Computed values

TaVSi in Pnma by r2SCAN -> E_form -0.7 eV atom⁻¹
Nb₃Ta₅O₁₂ in P1, no. 1 by HSE06 -> E_form -2.5 eV atom⁻¹
Te₈Se in C2, no. 5 by r2SCAN -> E_form 0.0 eV atom⁻¹
Ge₅O₆ in F4̄3m, no. 216 by r2SCAN -> E_form -1.3 eV atom⁻¹